In experiments on GaF3 (R-3c), the band gap is 9.8 eV. Calculations on rhombohedral gallium trifluoride with DFT-HSE06 yield a calculated minimum direct band gap of 7.81 eV.
With r2SCAN+rVV10, we obtain for Nb₃SBr₄Cl₃ (space group P3m1) a bulk modulus B0 of 34 GPa.